Simulation summary

compound	case	method	remark	reaction energy of the ligand uptake step [eV]
(1̄11)-oriented HfF₄ surface	reaction Hf(acac)* + F* + Hacac(g) → Hf(acac)2* + HF(g) at a top Hf atom (originally bonded to 6 F), 1.78 nm² cell	RPBE//r2SCAN+rVV10	not checked against measurements	0.52
GaF3(01-12) at its fivefold site	reaction GaBr* + F* + HBr(g) → GaBr2* + HF(g) at a top Ga atom (originally bonded to 5 F), 2.01 nm² cell	HSE06-D3(BJ)//r2SCAN+rVV10	not checked against measurements; a state may be metastable	0.12
β-ZrF₄(100) carrying one extra ZrF₄ formula unit	reaction Zr(OiPr)* + F* + iPrOH(g) → Zr(OiPr)2* + HF(g) at the added Zr atom (originally bonded to 6 F), 1.54 nm² cell	r2SCAN+rVV10	not checked against measurements; a state may be metastable	0.09
(111)-oriented BaF₂ surface	reaction Ba(CO)* + CO(g) → Ba(CO)2* at a top Ba atom (originally bonded to 7 F), 1.48 nm² cell	RPBE//r2SCAN+rVV10	not checked against measurements; a state may be metastable	0.25
surface site with coordination number 5 on α-AlF₃(011̄2)	reaction Al(acnac)* + F* + Hacnac(g) → Al(acnac)2* + HF(g) (acnac = 4-iminopent-2-en-2-olate) at a top Al atom (originally bonded to 5 F), 1.92 nm² cell	RPBE//r2SCAN+rVV10	not checked against measurements; a state may be metastable	1.84
bare (1̄11) surface of monoclinic ZrO₂	reaction Zr(acnac)2* + Hacnac(g) → Zr(acnac)3* + H* (on O) (acnac = 4-iminopent-2-en-2-olate) at a top Zr atom (originally bonded to 6 O), 1.33 nm² cell	rev-vdW-DF2//r2SCAN+rVV10	not checked against measurements; a state may be metastable; crowded by its periodic images; the last uptake includes an O atom's return to its site	-0.60
(001)-oriented SnF₄ surface	reaction Sn(HCOO)* + F* + HCOOH(g) → Sn(HCOO)2* + HF(g) at a top Sn atom (originally bonded to 6 F), 1.65 nm² cell	ωB97M-V//r2SCAN+rVV10	not checked against measurements	0.04
LaCl3(10-10)	reaction La* + Cl* + Htfac(g) → La(tfac)* + HCl(g) (tfac = trifluoroacetylacetonate) at a top La atom (originally bonded to 8 Cl), 1.96 nm² cell	RPBE//r2SCAN+rVV10	not checked against measurements	0.30
YF₃(010) slab with one more YF₃ unit	reaction Y(CH3)2* + F* + Al(CH3)3(g) → Y(CH3)3* + AlF(CH3)2(g) at the added Y atom (originally bonded to 6 F), 1.66 nm² cell	HSE06-D3(BJ)//r2SCAN+rVV10	not checked against measurements	1.08
clean CaO(100) slab	reaction CaCl2* + TMEDA(g) → CaCl2(TMEDA)* (TMEDA = tetramethylethylenediamine) at a top Ca atom (originally bonded to 5 O), 1.37 nm² cell	ωB97M-V//r2SCAN+rVV10	not checked against measurements; a state may be metastable	-0.87
(110)-oriented CoF₂ surface	reaction CoCl* + F* + SiCl4(g) → CoCl2* + SiFCl3(g) at a top Co atom (originally bonded to 5 F), 1.25 nm² cell	rev-vdW-DF2//r2SCAN+rVV10	not checked against measurements; a structure isn't fully relaxed; its electronic state is in doubt	-0.83
fluorinated anatase TiO₂(101) at an F density of 10.3 per nm²	reaction Ti* + F* + HI(g) → TiI* + HF(g) at a top Ti atom (originally bonded to 4 O and 2 F), 1.16 nm² cell	rev-vdW-DF2//r2SCAN+rVV10	not checked against measurements	0.17
chlorinated monoclinic HfO₂(1̄11) surface at a Cl coverage of 9.2 nm⁻²	reaction Hf(OiPr)3* + Cl* + iPrOH(g) → Hf(OiPr)4* + HCl(g) at a top Hf atom (originally bonded to 4 O and 3 Cl), 1.31 nm² cell	HSE06-D3(BJ)//r2SCAN+rVV10	not checked against measurements; a state may be metastable; includes the strain of a crowded layer; may include a rearrangement of the surface	0.80
ScF₃(100) (6-fold coordinated site)	reaction Sc(NMe2)2* + F* + Ga(NMe2)3(g) → Sc(NMe2)3* + GaF(NMe2)2(g) at a top Sc atom (originally bonded to 6 F), 1.62 nm² cell	ωB97M-V//r2SCAN+rVV10	not checked against measurements; a state may be metastable	1.56
(101̄4)-oriented MnCl₂ surface	reaction Mn(CH3COO)* + Cl* + CH3COOH(g) → Mn(CH3COO)2* + HCl(g) at a top Mn atom (originally bonded to 5 Cl), 1.58 nm² cell	ωB97M-V//r2SCAN+rVV10	not checked against measurements	0.13
(110)-oriented CuBr surface	reaction Cu(PMe3)* + PMe3(g) → Cu(PMe3)2* at a top Cu atom (originally bonded to 3 Br), 1.78 nm² cell	HSE06-D3(BJ)//r2SCAN+rVV10	not checked against measurements; a state may be metastable; the whole slab distorted, so it may not be the real surface	-1.08